First-principles data

compound	case	method	remark	¹³⁹La isotropic hyperfine coupling constant [MHz]	anisotropic ¹³⁹La hyperfine coupling constant b (A∥ = a + 2b) [MHz]
A-La₂O₃	complex formed by Al incorporated on the La sublattice and a missing O atom (AlLa–VO), charge -1, spin 1/2, on the O site with 4 La at a mean 2.39 Å, about Cs symmetry, nucleus: La with 6 O at 2.38 to 2.84 Å, with the most spin, mean of 2 alike	PBEsol on HSE06 geometries	hardly checked against measurements for such a metal; the orbital term is left out, and may be large; the isotropic part lacks core polarization	72.4	13.3